First-principles data

DFT-r2SCAN gives a Ga atom (bonded to 5 O and 1 H; to 6 O without the defect; 1.93 Å from the defect) at an O vacancy holding one H (charge -1; as H on metal; the missing O was bonded to 1 In and 3 Ga; nearest metals Ga at 1.8 Å, Ga at 2.0 Å, In at 2.5 Å, Ga at 2.5 Å and Ga at 3.1 Å) in amorphous In-Ga-Zn oxide (In:Ga:Zn = 1:4:1) (remark: not checked against measurements; a learned potential made the glass; metals trap two of the electrons, and in HSE06 such forms are almost never as stable as charge +1; without the cell's charged background, about 0.2 eV higher per unit of positive charge; with the core hole its sign may differ) an initial-state Ga 1s binding-energy shift (relative to its element's mean in the defect-free film) of -0.19 eV and an initial-state Ga 1s binding-energy shift (relative to the same atom without the defect) of 0.36 eV. DFT-r2SCAN predicts that a Ga atom (bonded to 4 O; 2.45 Å from the defect) at interstitial H (charge +1; as a hydroxyl; nearest metals Ga at 2.4 Å, Ga at 2.4 Å, Ga at 2.5 Å, Ga at 2.9 Å and Zn at 3.1 Å) in amorphous Ga-Zn oxide (Ga:Zn = 5:1) (remark: not checked against measurements; a learned potential made the glass; without the cell's charged background, about 0.2 eV higher per unit of positive charge; with the core hole its sign may differ) has an initial-state Ga 1s binding-energy shift (relative to its element's mean in the defect-free film) of -0.11 eV and an initial-state Ga 1s binding-energy shift (relative to the same atom without the defect) of 0.17 eV. DFT-r2SCAN predicts that a Ga atom (bonded to 4 O; 3.63 Å from the defect) at an O vacancy holding one H (charge +1; as H on metal; the missing O was bonded to 3 In and 1 Ga; nearest metals Ga at 1.9 Å, In at 2.3 Å, In at 2.6 Å, In at 2.7 Å and Ga at 3.6 Å) in amorphous InGaO_x (In/Ga = 1/1) (remark: not checked against measurements; a learned potential made the glass; without the cell's charged background, about 0.2 eV higher per unit of positive charge; with the core hole its sign may differ) has an initial-state Ga 1s binding-energy shift (relative to its element's mean in the defect-free film) of 0.56 eV and an initial-state Ga 1s binding-energy shift (relative to the same atom without the defect) of 0.10 eV. DFT-r2SCAN predicts that a Ga atom (bonded to 5 O; 2.93 Å from the defect) at an O vacancy holding one H (charge -1; as H on metal; the missing O was bonded to 3 Ga; nearest metals Ga at 1.9 Å, Ga at 2.2 Å, Ga at 2.5 Å, Ga at 2.5 Å and Ga at 2.9 Å) in amorphous InGaO_x (In/Ga = 1/2) (remark: not checked against measurements; a learned potential made the glass; metals trap two of the electrons, and in HSE06 such forms are almost never as stable as charge +1; includes a lasting rearrangement of the glass; without the cell's charged background, about 0.2 eV higher per unit of positive charge; with the core hole its sign may differ) has an initial-state Ga 1s binding-energy shift (relative to its element's mean in the defect-free film) of 0.07 eV and an initial-state Ga 1s binding-energy shift (relative to the same atom without the defect) of -0.22 eV. DFT-r2SCAN gives a Ga atom (bonded to 4 O; to 5 O without the defect; 3.69 Å from the defect) at an O vacancy (charge +2; the missing O was bonded to 1 In and 2 Ga; nearest metals Ga at 2.5 Å, In at 2.7 Å, In at 3.4 Å, Ga at 3.6 Å and Ga at 3.7 Å) in amorphous InGaO_x (In/Ga = 1/5) (remark: not checked against measurements; a learned potential made the glass; includes a lasting rearrangement of the glass; without the cell's charged background, about 0.2 eV higher per unit of positive charge; with the core hole its sign may differ) an initial-state Ga 1s binding-energy shift (relative to its element's mean in the defect-free film) of 0.50 eV and an initial-state Ga 1s binding-energy shift (relative to the same atom without the defect) of -0.05 eV. DFT-r2SCAN gives a Ga atom (bonded to 4 O; 2.46 Å from the defect) at interstitial H (charge -1; as a hydroxyl; nearest metals Zn at 2.2 Å, Ga at 2.5 Å, Zn at 2.5 Å, Zn at 2.7 Å and Ga at 3.0 Å) in amorphous Ga-Zn oxide (Ga:Zn = 1:1) (remark: not checked against measurements; a learned potential made the glass; metals trap two of the electrons; without the cell's charged background, about 0.2 eV higher per unit of positive charge; with the core hole its sign may differ) an initial-state Ga 1s binding-energy shift (relative to its element's mean in the defect-free film) of -0.29 eV and an initial-state Ga 1s binding-energy shift (relative to the same atom without the defect) of -0.33 eV. DFT-r2SCAN gives a Ga atom (bonded to 5 O; to 4 O without the defect; 3.78 Å from the defect) at an O vacancy holding two H (charge 0; as two H on metals; the missing O was bonded to 3 Ga; nearest metals Ga at 1.6 Å, Ga at 2.0 Å, Ga at 2.1 Å, Ga at 3.0 Å and Ga at 3.6 Å) in Ga2O3 in the amorphous phase (remark: not checked against measurements; a learned potential made the glass; with the core hole its sign may differ) an initial-state Ga 1s binding-energy shift (relative to its element's mean in the defect-free film) of 0.15 eV and an initial-state Ga 1s binding-energy shift (relative to the same atom without the defect) of 0.24 eV. DFT-r2SCAN predicts that a Ga atom (bonded to 5 O; 3.61 Å from the defect) at an O vacancy (charge 0; the missing O was bonded to 2 Ga and 2 Zn; nearest metals Zn at 1.6 Å, Zn at 1.6 Å, Ga at 1.9 Å, Ga at 2.5 Å and Ga at 3.5 Å) in amorphous GaZnO_x (Ga/Zn = 2/1) (remark: not checked against measurements; a learned potential made the glass; with the core hole its sign may differ) has an initial-state Ga 1s binding-energy shift (relative to its element's mean in the defect-free film) of -0.35 eV and an initial-state Ga 1s binding-energy shift (relative to the same atom without the defect) of 0.10 eV.